First-principles data

formula, symmetry, case, functional, result, experimental value
InZn₂LiS₄, "I4̄2m, tetragonal", -, r²SCAN, theoretical least direct gap 2.62 eV, -
π-SnS, -, non-spin-polarized, r2SCANh, theoretical least direct gap 2.16 eV; density 4.78 g/cm³, "SnS (cubic, P213): optical gap = 1.76 eV (film, direct, chemical bath deposited); SnS (orthorhombic, Pnma): density = 5.2 g/cm³"
Pb3BiAuS5, Cm, -, HSE, theoretical least direct gap 0.55 eV, -
Cs3KRe2N6, C2/m, -, r²SCAN, theoretical least direct gap 1.91 eV, -